First-principles data

1. cubic cesium germanium bromide (Pm-3m, #221): HSE06 calculated VBM–CBM gap 0.86 eV
2. strontium mercury selenide (SrHgSe2) (R-3m, #166): r2SCAN calculated VBM–CBM gap 1.99 eV
3. radium palladium fluoride (RaPdF4) (P4_2/mmc, #131): HSE06 calculated VBM–CBM gap 2.97 eV
4. potassium hafnium cadmium arsenide (K2HfCd3As4) (C222, #21): HSE06 calculated VBM–CBM gap 1.05 eV
5. sodium lanthanum mercury fluoride (NaLaHgF6) (P3, #143): HSE06 calculated VBM–CBM gap 5.45 eV
6. LiBeH3 (C2/c): DD-RSH-CAM calculated VBM–CBM gap 7.07 eV
7. LiScS2 (R-3m): DD-r2SCANH calculated VBM–CBM gap 2.86 eV
8. LiRhSiO4 (Pnma, #62): r2SCAN calculated VBM–CBM gap 1.60 eV